Simulation summary

Crystal  Space group  System  Functional  Result  experiment
yttrium calcium oxoborate (Ca4YO(BO3)3)  Cm  -  r²SCAN  volumetric mass density 3.29 g/cm^3; decomposition energy (negative if stable) 2 meV/atom; cohesive energy 6.54 eV/atom  density 3.269 g/cm³
TbSc2  R-3m  (10-11) facet  r²SCAN  surface energy 1.11 J/m2  -
Rb3FeO3  C2/m  -  r²SCAN  calculated electronic band gap 2.12 eV  -
PtAg2  P-3m1  -  the RPA on formation and cohesion (on r2SCAN's orbitals)  E_coh (RPA) 3.70 eV/atom; ΔE_f^RPA -0.008 eV/atom  -
Cs2ZrBi2  Ibam  -  r²SCAN  volumetric mass density 5.14 g/cm^3; decomposition energy (negative if stable) -36 meV/atom; cohesive energy 2.87 eV/atom  -
ZnTi3N2  P63/mmc  -  r2SCAN+DMFT at 600 K, paramagnetic  DMFT quasiparticle mass enhancement m*/m_b 1.17; Sommerfeld coefficient γ per formula unit from DMFT 6.1 mJ/(mol K²); instantaneous local moment (DFT+DMFT) 1.52 Bohr magnetons; long-time μ_loc (DMFT) 0.08 Bohr magnetons; paramagnetic DMFT band gap 0.0 eV  -
Au2ZrAl  Fm-3m  (331) facet  r²SCAN  surface energy 1.29 J/m2  -
lithium calcium borate (LiCaBO3)  Pbca  -  diffusion Monte Carlo on cohesion (with LDA's fixed nodes, against r2SCAN)  ΔE_coh (DMC − DFT) -0.08 eV/atom  -
GdFeAl4  P21/m  -  r²SCAN  heat of formation -0.33 eV/atom  -
Y5ScN6  C2/m  -  r2SCAN+rVV10  shear elastic modulus 134 GPa; Young's modulus E 321 GPa  -
TaOs3  P63/mmc  -  r²SCAN  volumetric mass density 20.94 g/cm^3; decomposition energy (negative if stable) 72 meV/atom; cohesive energy 8.20 eV/atom; DOS(E_F) 1.27 per eV per atom  -
thallium metal (Tl)  P63/mmc  no spin  r²SCAN  calculated electronic band gap 0.00 eV  Tl (P63/mmc): band gap 0 eV (a metal, no gap)
Mn2FeTaO6  R3  -  HSE06  net magnetization 0.00 μB per atom  -
barium manganese fluoride (BaMnF4)  Cmc21  (010) facet  r2SCAN+U  ionization energy 5.53 eV  -
MgCoZn  Imma  double counting: fixed, bands: pbesol, kelvin: 600  PBEsol+DMFT at 600 K with a fixed double counting  magnetic-ion share of the DMFT DOS at the gap edge where that share is smaller (0 if gapless or if a wide band sets the gap) 0.00 %  -
Ti2TaSn  Cmcm  (110) facet  r²SCAN  surface energy 1.62 J/m2  -